Simulation summary

formula; system; method; result
SiMe4 adsorbed on bare Ni(111); molecular adsorption, coverage 1.20 nm⁻²; r²SCAN+rVV10; "shortest nonbonded distance from H of the adsorbed species to Ni of the substrate surface 2.33 angstrom; largest Δd(C-H) on adsorption 0.010 angstrom"
HCl/NiAl(110) adsorption system with a bare substrate; molecular adsorption, coverage 1.08 nm⁻²; r²SCAN+rVV10; "shortest nonbonded distance from H of the adsorbed species to Ni of the substrate surface 2.35 angstrom; largest Δd(Cl-H) on adsorption 0.028 angstrom"